DFT results

We ran DFT-r2SCAN on the B5CN4 (1 0 2) surface (Pmma, #51) and found that its work function Φ is 4.8 eV. We ran DFT-r2SCAN on the Zr3InN (1 3 0) surface (Cmcm, #63) and found that its work function Φ is 3.7 eV. We ran DFT-r2SCAN on the (010) surface of Ti2BO (Cmcm) and found that its work function Φ is 2.1 eV. When the KW3Te3 (10-11) surface (R-3, #148) is calculated with r2SCAN+rVV10, the work function Φ is 4.0 eV.